HSE06 hybrid DFT run on Al2Br2I6Mn (#12) finished: computed direct band gap = 3.93 eV, computed band-gap energy (incl. SOC) = 3.72 eV
HSE06 hybrid DFT run on F4Fr2O2Ru (#12) finished: computed direct band gap = 3.08 eV, computed band-gap energy (incl. SOC) = 3.02 eV, computed lowest direct bandgap including spin-orbit interaction = 3.06 eV
HSE06 hybrid DFT run on Al3Br12La (#152) finished: computed direct band gap = 4.86 eV, computed band-gap energy (incl. SOC) = 4.77 eV, computed lowest direct bandgap including spin-orbit interaction = 4.77 eV
HSE06 hybrid DFT run on CaCsH4K (#107) finished: computed direct band gap = 4.22 eV, computed band-gap energy (incl. SOC) = 4.20 eV
r2SCAN+rVV10 run on Cl4CsCuK (#11) finished: computed direct band gap = 0.69 eV
r2SCAN+rVV10 run on K2Sb2Se3Te (#1) finished: computed direct band gap = 1.34 eV, computed band-gap energy (incl. SOC) = 1.18 eV
r2SCAN meta-GGA run on Am3BrO4 (#63) finished: computed direct band gap = 0.45 eV, computed band-gap energy (incl. SOC) = 0.08 eV
HSE06 hybrid DFT run on F3Pt (#148) finished: computed direct band gap = 2.79 eV
HSE06 hybrid DFT run on Na3Mg2H7 (I4/mmm) finished: computed direct band gap = 4.43 eV, computed band-gap energy (incl. SOC) = 4.21 eV
HSE06 hybrid DFT run on F7Tl3W (#160) finished: computed direct band gap = 1.50 eV
GW (G0W0@r2SCAN) run on Ba4Hf3O10 (#139) finished: computed direct band gap = 5.87 eV, Z(VBM) = 0.77, CBM quasiparticle weight Z = 0.85, computed band-gap energy (incl. SOC) = 5.72 eV, computed lowest direct bandgap including spin-orbit interaction = 5.78 eV
r2SCAN+U+rVV10 run on Br6Rb3V (#14) finished: computed direct band gap = 1.57 eV